Calculated properties

Sc8C4N (R-3m), P substitutional on N, site fraction 1/4; r2SCAN+D3(BJ)-ATM (remark: doubtful: the average over energy may be far from the value at the Fermi level itself, and can even change the other way); electronic DOS in a window of about ±0.4 eV centered on the Fermi energy: 0.485 states/eV per atom
LaIr3Pt2 (P6/mmm), K substitutional on La, site fraction 1/6; r2SCAN+rVV10+SOC; electronic DOS in a window of about ±0.4 eV centered on the Fermi energy: 0.847 states/eV per atom
ordered Hf0.5Zr1.5Pd (P4mm); GGA-PBEsol; electronic DOS in a window of about ±0.4 eV centered on the Fermi energy: 0.694 states/eV per atom; Hill-averaged shear modulus G_H: 54.97 GPa; modulus of elasticity (Hill average): 145.7 GPa; elastic stiffness constant C11: 221.4 GPa; elastic stiffness constant C12: 95.33 GPa; elastic stiffness constant C13: 114.9 GPa
CaMg4Sn3 (P4/mmm); BEEF-vdW; electronic DOS in a window of about ±0.4 eV centered on the Fermi energy: 0.254 states/eV per atom
TaS2 (Cm); mTASK; electronic DOS in a window of about ±0.4 eV centered on the Fermi energy: 0.469 states/eV per atom
MoCo2Ni (I-4m2); r²SCAN; electronic DOS in a window of about ±0.4 eV centered on the Fermi energy: 0.755 states/eV per atom; spin polarization near the Fermi level: -5.91 %; maximum local spin moment: 1.438 Bohr magnetons
Sc2AlSi2 (P4/mbm); LDA+SOC; electronic DOS in a window of about ±0.4 eV centered on the Fermi energy: 0.374 states/eV per atom
MnFeGa12 (Amm2); GGA-PBEsol; electronic DOS in a window of about ±0.4 eV centered on the Fermi energy: 0.375 states/eV per atom
La4InGa2 (R-3m); r²SCAN; electronic DOS in a window of about ±0.4 eV centered on the Fermi energy: 0.890 states/eV per atom
CoNi7 (P-6m2); HSE (remark: doubtful: the run may have ended in a false, metastable or unconverged electronic or spin state); electronic DOS in a window of about ±0.4 eV centered on the Fermi energy: 0.526 states/eV per atom; spin polarization near the Fermi level: -64.16 %; maximum local spin moment: 2.300 Bohr magnetons
TiCuB (Cmcm), C substituting for B, 1 in 10; HSE; electronic DOS in a window of about ±0.4 eV centered on the Fermi energy: 0.202 states/eV per atom
Ti4CuAl5 (P3m1); r²SCAN; electronic DOS in a window of about ±0.4 eV centered on the Fermi energy: 0.686 states/eV per atom
Hf3Zr2C3N2 (P1); r2SCAN+SOC; electronic DOS in a window of about ±0.4 eV centered on the Fermi energy: 0.210 states/eV per atom
Sc6AsP2Sb3 (C2/m), neutral Sb vacancy (site 1 of 2), 36-atom cell; HSE; electronic DOS in a window of about ±0.4 eV centered on the Fermi energy: 0.240 states/eV per atom
La3Ir (Pnma); r²SCAN; electronic DOS in a window of about ±0.4 eV centered on the Fermi energy: 1.119 states/eV per atom
RuPtNi2 (P4/mmm), Au substitutional on Pt, site fraction 1/8; GGA-PBEsol; electronic DOS in a window of about ±0.4 eV centered on the Fermi energy: 1.278 states/eV per atom